Computed values

| Crystal | Space group | Case | Functional | Result |
|---|---|---|---|---|
| InGaSTe2 | Cc | -0.5% biaxial strain in the (001) plane | TPSSh | calculated E$_{gap}$ 2.00 eV |
| Ag$_2$InGaSeTe$_3$ | P1, triclinic | at 2 gigapascals | HSE06 | frequency of the lowest Γ-point optical mode (negative values denote imaginary frequencies) 26.09 cm^-1 |